Simulation summary

[SOGGA11] Sc2GeSe [#63]: volume per atom = 20.3 A^3/atom
[r2SCAN meta-GGA] Sr2PbO2S2 [#12]: bulk elastic modulus = 60 GPa
[SevenNet-0 (machine-learned potential)] Ir3RuTe8 [#148]: heat of formation = -0.33 eV per atom
[BEEF-vdW] Au2Sn2Te3 [#64]: N(E) within ~0.4 eV of EF = 0.218 states/eV per atom